r2SCAN+rVV10 gives TcReV$_{2}$ in Fm-3m a volumetric mass density of 11.78 g/cm3, an energy relative to the most stable decomposition products of 3 meV per atom, a cohesive energy per atom of 6.57 eV atom⁻¹ and a DOS at the Fermi level of 0.40 per eV per atom.